a bilayer of HfSSe (Se-Hf-S from the bottom) on HfSSe (S-Hf-Se from the bottom) sliding from AbC AcB to AbC BaC stacking, sites lettered from the bottom, anions in capitals | LDA (remark: the same calculation in r2SCAN+rVV10 missed its lab check) | width of a shear stacking boundary according to the Frenkel-Kontorova model 4.31 nm
a parallel bilayer of MoSi2N4 sliding from AbBcBbA BcCaCcB to AbBcBbA CaAbAaC stacking, at +2% biaxial strain, sites lettered from the bottom, anions in capitals | LDA (remark: the same calculation in r2SCAN+rVV10 missed its lab check) | width of a shear stacking boundary according to the Frenkel-Kontorova model 7.10 nm